{"compound": "F4MgO8V4", "space_group": "P1, No. 1", "method": "r²SCAN+U", "rigidity modulus [GPa]": 39.2, "elastic modulus [GPa]": 95.3, "lateral contraction ratio ν": 0.21, "ρ_calc [g/cm3]": 3.40, "incompressibility K [GPa]": 49.7, "universal anisotropy index (5G_V/G_R + K_V/K_R − 6)": 0.80}
{"compound": "Ca5N2Sn3Sr2", "space_group": "Cmmm, No. 65", "method": "r2SCAN", "rigidity modulus [GPa]": 37.7, "elastic modulus [GPa]": 89.6, "lateral contraction ratio ν": 0.19, "ρ_calc [g/cm3]": 4.13, "incompressibility K [GPa]": 47.9, "universal anisotropy index (5G_V/G_R + K_V/K_R − 6)": 0.21}
{"compound": "AlCu5Zn4", "space_group": "P4/mmm, No. 123", "method": "r2SCAN", "rigidity modulus [GPa]": 44.1, "elastic modulus [GPa]": 119, "lateral contraction ratio ν": 0.35, "ρ_calc [g/cm3]": 8.04, "incompressibility K [GPa]": 136, "universal anisotropy index (5G_V/G_R + K_V/K_R − 6)": 9.8}
{"compound": "PbSe2", "space_group": "Pa-3, No. 205", "method": "r²SCAN+rVV10", "rigidity modulus [GPa]": 7.7, "elastic modulus [GPa]": 21.7, "lateral contraction ratio ν": 0.42, "ρ_calc [g/cm3]": 6.56, "incompressibility K [GPa]": 43.2, "universal anisotropy index (5G_V/G_R + K_V/K_R − 6)": 1.2}
{"compound": "NPtZr3", "space_group": "Cmcm, No. 63", "method": "r2SCAN", "rigidity modulus [GPa]": 85.6, "elastic modulus [GPa]": 221, "lateral contraction ratio ν": 0.29, "ρ_calc [g/cm3]": 9.36, "incompressibility K [GPa]": 178, "universal anisotropy index (5G_V/G_R + K_V/K_R − 6)": 0.10}
{"compound": "Cu2MgPtSc4", "space_group": "R-3m, No. 166", "method": "r2SCAN", "rigidity modulus [GPa]": 35.7, "elastic modulus [GPa]": 94.3, "lateral contraction ratio ν": 0.32, "ρ_calc [g/cm3]": 5.90, "incompressibility K [GPa]": 87.7, "universal anisotropy index (5G_V/G_R + K_V/K_R − 6)": 0.29}
{"compound": "BiCa2InO6", "space_group": "P21/c, No. 14", "method": "r2SCAN", "rigidity modulus [GPa]": 67.2, "elastic modulus [GPa]": 174, "lateral contraction ratio ν": 0.29, "ρ_calc [g/cm3]": 6.29, "incompressibility K [GPa]": 139, "universal anisotropy index (5G_V/G_R + K_V/K_R − 6)": 0.09}
{"compound": "Co2CuTi", "space_group": "P4/mmm, No. 123", "method": "r2SCAN", "rigidity modulus [GPa]": 103, "elastic modulus [GPa]": 261, "lateral contraction ratio ν": 0.27, "ρ_calc [g/cm3]": 8.17, "incompressibility K [GPa]": 187, "universal anisotropy index (5G_V/G_R + K_V/K_R − 6)": 1.0}